compound & space group & system & functional & remark & result \\
\hline
potassium tetrafluoroaluminate (KAlF$_4$) & I$\bar{4}$m2 & (1 0 0) surface plane, t$_{film}$ = 14.6 Å & HSE06@PBE & - & calculated minimum direct band gap 8.343 eV \\
arsenic (As) & Cmce & ultrathin sheet, 2L & r²SCAN+D3(BJ) & - & ionization potential (IP) 4.62 eV \\
MoPt$_2$Si$_3$ & Pmc2$_1$ & silicon-site aluminum (next to 1 Mo, 5 Pt and 2 Si), 1 out of 12 & DFT-PBEsol & - & near-Fermi-level density of states (DOS, window half-width ≈ 0.4 eV) 0.200 states/eV per atom \\
B2 AuZn & Pm$\bar{3}$m & - & rSCAN & - & near-Fermi-level density of states (DOS, window half-width ≈ 0.4 eV) 0.220 states/eV per atom \\
Sn$_2$PbO$_4$ & P4$_2$/mbc & - & DFT-PBEsol & - & second-order elastic constant C$_{44}$ 18.86 GPa; highest phonon frequency at q = 0 for the cell used in the calculation 527.5 cm⁻¹; mixing energy relative to Pb$_3$O$_4$ and Sn$_3$O$_4$ in the P42/mbc structure 217.9 meV/atom; polycrystalline Poisson's ratio ν (Hill average) 0.368 \\
Ge$_2$SSe & Pmc2$_1$ & ultrathin sheet, 2L & DFT (LDA) & - & energy of cleavage 0.48 J m-2 \\
monoclinic molybdenum ditelluride & - & tellurium-site antimony (site 3 of 4), 1 out of 16 & SevenNet-l3i5 (machine-learned potential) & doubtful: it includes the strain energy of another functional's geometry & energy of substitution 0.68 eV \\
TaNbN$_2$(11$\bar{2}$0) surface & P$\bar{6}$m2 & t$_{film}$ = 4.4 Å & DFT (r2SCAN) & - & calculated energy band gap 0.00 eV \\
Sn$_3$SSe$_5$ & P31m & - & rev-vdW-DF2 & - & electron effective mass m* 0.28 m_e \\
cubic STO & Pm$\bar{3}$m & neutral strontium-site vacancy, cell size N$_{atoms}$ = 35 & DFT (LDA) & - & average outward displacement of the defect's nearest neighbors 0.082 angstrom; maximum atomic displacement in the host lattice 0.100 angstrom \\
lithium iodide (LiI) & - & film, in (110) orientation,, roughly 11 Å in thickness, outermost I sites occupied by H & DFT-PBE & - & out-of-plane distance between the outermost atoms 7.494 angstrom; substituent–host NN distance in the slab 2.295 angstrom \\
BiInSb$_2$Te$_6$ & Cm & ultrathin sheet, 2L & PBE+D3(BJ) & - & average nearest-neighbour interatomic distance 3.000 angstrom; out-of-plane distance between the outermost atoms 17.35 angstrom; mean spacing of neighbouring layers 9.983 angstrom \\